GaAlBSb3 (space group Cm) was studied in r2SCAN meta-GGA (remark: doubtful: the result may have an error that comes from the set-up or the analysis), where its mean distance between the Sb site and its first-shell neighbors equals 2.455 Å.
Within r2SCAN meta-GGA, Y2InGaAl3Sb7 (space group Cm) is found to have a mean distance between the Sb site and its first-shell neighbors of 2.749 Å.
Within r2SCAN meta-GGA, monoclinic In₃Al₂Sb₃As₂ (space group Cm, #8) (remark: doubtful: the result may have an error that comes from the set-up or the analysis) is found to have a mean distance between the Sb site and its first-shell neighbors of 2.726 Å.
monoclinic Sb₅BP₆ (space group C2/m, #12) was studied in DFT (PBEsol), where its mean distance between the Sb site and its first-shell neighbors equals 2.809 Å.
Within DFT (PBEsol), monoclinic Ba₄AlInSn₂Sb₂ (space group Pm, #6) is found to have a mean distance between the Sb site and its first-shell neighbors of 2.795 Å.
Li2Se2SbPS2 (space group Pm) was studied in DFT (PBEsol), where its mean distance between the Sb site and its first-shell neighbors equals 2.376 Å.
Within r2SCAN meta-GGA, monoclinic MgGeIn₂Sb₂O₈ (space group Cm, #8) is found to have a mean distance between the Sb site and its first-shell neighbors of 2.405 Å.
Within r²SCAN+D3(BJ), C10H8BrSb3O2 (space group P21/m) is found to have a mean distance between the Sb site and its first-shell neighbors of 2.014 Å.